With SG4, we obtain for a neutral Te-on-Cu antisite (Te_Cu) (11-fold site) in cuprous telluride (Cu₂Te) (C2/m) (periodic cell with 24 atoms) a density of states within about 0.4 eV of the Fermi level of 0.289 states/eV per atom.
Calculations on TiNbCo₆ (Fm3̄m) with HSE06 yield a density of states within about 0.4 eV of the Fermi level of 0.302 states/eV per atom.
With r²SCAN, we obtain for Co-site Rh (Rh_Co) in HfCo₂B₂ (I4/mmm) (Rh doping level: 25%) a density of states within about 0.4 eV of the Fermi level of 0.376 states/eV per atom.
Calculations on a neutral Sn vacancy (site 1 of 2) in Sn4PtSe10 (P-3m1) (45-atom cell) with rVV10 yield a density of states within about 0.4 eV of the Fermi level of 0.287 states/eV per atom.
With MS0, we obtain for a neutral Mg-on-Rh antisite in CaMg8Rh4 (C2/m) (26-atom cell) a density of states within about 0.4 eV of the Fermi level of 0.418 states/eV per atom.
Calculations on an Er-on-In substitution (11-fold site) in trigonal Ni₂In₃ (P3̄m1) (substituted fraction x = 1/18) with r²SCAN yield a density of states within about 0.4 eV of the Fermi level of 0.439 states/eV per atom, a spin polarisation near the Fermi level of -20.41 %, a net spin moment of the cell of 2.75 μB and a largest spin moment on one atom of 2.669 μB.
With vdW-DF3-opt1, we obtain for RhPd₄Zn₅ (P4/mmm) a density of states within about 0.4 eV of the Fermi level of 0.284 states/eV per atom.
With LDA, we obtain for N-site B (B_N) (site 2 of 5) in Zr₃Ti₅N₈ (F222) (sublattice concentration 1/16) a density of states within about 0.4 eV of the Fermi level of 0.409 states/eV per atom.
With r²SCAN+SOC, we obtain for In-site Sn (Sn_In) (next to 4 Sb) in In₃NSb₂ (I4̄m2) (sublattice concentration 1/15) a density of states within about 0.4 eV of the Fermi level of 0.186 states/eV per atom.
With MS-B86bl, we obtain for La₆InPb₂ (P6̄2m) a density of states within about 0.4 eV of the Fermi level of 1.340 states/eV per atom.
With LDA, we obtain for neutral O in an interstitial position (Oᵢ) in RuRh₇ (Fm3̄m) (periodic cell with 32 atoms) a density of states within about 0.4 eV of the Fermi level of 1.273 states/eV per atom.
With HSE06+D3(BJ), we obtain for HfSeTe (Pm) a density of states within about 0.4 eV of the Fermi level of 0.060 states/eV per atom.
With r²SCAN+SOC, we obtain for HfZr₂TiSi₈ (Amm2) a density of states within about 0.4 eV of the Fermi level of 0.253 states/eV per atom.
With r²SCAN, we obtain for a neutral Al-on-Ni antisite (Al_Ni) in NbMoNi₂Al₄ (P4̄m2) (periodic cell with 32 atoms) a density of states within about 0.4 eV of the Fermi level of 0.742 states/eV per atom.
With BEEF-vdW, we obtain for Ti₂InN (R3m) a density of states within about 0.4 eV of the Fermi level of 0.544 states/eV per atom.
With HSE06, we obtain for a neutral Ca-on-Mg antisite (Ca_Mg) (14-fold site) in CaMg₆Cu₆ (P6/mmm) (periodic cell with 39 atoms) a density of states within about 0.4 eV of the Fermi level of 0.335 states/eV per atom.
With PBEsol, we obtain for Pb substituting for In (16-fold site) in In6Al7 (R-3m) (1 in 24) (remark: doubtful) a density of states within about 0.4 eV of the Fermi level of 0.423 states/eV per atom.
Calculations on ZrNiBi (F-43m) with LDA yield a density of states within about 0.4 eV of the Fermi level of 0.714 states/eV per atom.
With r²SCAN, we obtain for a neutral Cu vacancy defect (Vac_Cu) (site 1 of 2) in Pt₃Cu₄ (R3) (periodic cell with 28 atoms) a density of states within about 0.4 eV of the Fermi level of 0.717 states/eV per atom.
With HSE06, we obtain for W-site Ta (Ta_W) in tungsten digermanide (WGe₂) (I4/mmm) (sublattice concentration 1/9) a density of states within about 0.4 eV of the Fermi level of 0.197 states/eV per atom.
Calculations on Ti6NiAg3Al2 (I4mm) with PBEsol yield a density of states within about 0.4 eV of the Fermi level of 1.078 states/eV per atom, a shear modulus (Hill average) of 52.27 GPa, a Young's modulus (Hill average) of 137.8 GPa, an energy of mixing from Ti3Ni2Al and Ti3Ag2Al in the P4/mmm structure of 27.38 meV/atom, a Poisson's ratio (Hill average) of 0.318 and a longitudinal speed of sound in a polycrystal of 5.519 km/s.
Calculations on neutral H in an interstitial position (Hᵢ) in manganese metal (Mn) (Cmcm) (periodic cell with 24 atoms) with HSE12s yield a density of states within about 0.4 eV of the Fermi level of 0.679 states/eV per atom.
Calculations on a neutral Zr-on-Pd antisite (Zr_Pd) (site 1 of 4) in YZr₂Pd₉ (P4/mmm) (periodic cell with 24 atoms) with HISS yield a density of states within about 0.4 eV of the Fermi level of 0.295 states/eV per atom.
Calculations on Zr₃TiPt₄Pd₈ (I4/mmm) with r²SCAN (remark: doubtful: the average over energy may be far from the value at the Fermi level itself, and can even change the other way) yield a density of states within about 0.4 eV of the Fermi level of 0.488 states/eV per atom.
With PBEsol, we obtain for a neutral Rh self-interstitial (Rhᵢ) in LaRh₂P₂ (P3₂21) (periodic cell with 30 atoms) a density of states within about 0.4 eV of the Fermi level of 0.482 states/eV per atom.
Calculations on Li substituting for Ti in Ti3Ni4 (R-3) (1 in 12) with r²SCAN+rVV10 yield a density of states within about 0.4 eV of the Fermi level of 0.769 states/eV per atom.
With HSE12s, we obtain for a neutral Sc-on-Sn antisite (Sc_Sn) in Sc₂SnAs (R3̄m) (periodic cell with 28 atoms) a density of states within about 0.4 eV of the Fermi level of 0.436 states/eV per atom.
With HSE06, we obtain for a neutral Fe-on-Ni antisite (Fe_Ni) (next to 4 B, 5 Fe and 6 Ni) in Fe₅Ni₃B₄ (Amm2) (periodic cell with 36 atoms) a density of states within about 0.4 eV of the Fermi level of 0.300 states/eV per atom, a spin polarisation near the Fermi level of -29.52 %, a net spin moment of the cell of 44.38 μB and a largest spin moment on one atom of 3.052 μB.
With WC, we obtain for SrCa₂Ga₉ (R3̄m) a density of states within about 0.4 eV of the Fermi level of 0.417 states/eV per atom.
Calculations on Hf-site Ti (Ti_Hf) (6-fold site) in Hf₂Ir (Fd3̄m) (sublattice concentration 1/16) with r²SCAN yield a density of states within about 0.4 eV of the Fermi level of 0.806 states/eV per atom.
With LDA+SOC, we obtain for Cd substituting for Al in Sc2AlSi2 (P4/mbm) (1 in 6) a density of states within about 0.4 eV of the Fermi level of 0.357 states/eV per atom.
Calculations on Co-site Ru (Ru_Co) in RhCoAl₂ (Fm3̄m) (sublattice concentration 1/8) with mBEEF yield a density of states within about 0.4 eV of the Fermi level of 0.297 states/eV per atom.